| compound | symmetry | system | theory | remark | result |
|---|---|---|---|---|---|
| Mg₆S₅Se | C2/m, no. 12 | (010) face, film 5.5 angstroms in thickness | WC | - | ionization potential 4.64 eV |
| BiYK₂S₄ | P2/m, no. 10 | v_K× (site 1 of 2), 32-atom supercell, referenced to the pure elements | HSE06 | doubtful: it includes the strain energy of another functional's geometry | formation energy 3.49 eV |
| Ti₂HfO₆ | Cm, no. 8 | Oᵢ×, 36-atom supercell | r2SCAN | - | largest shift of a host atom 0.408 Å |
| Au₃Pt | Pmmm, no. 47 | (110) face, film 11.6 angstroms in thickness | WC | - | work function 5.46 eV |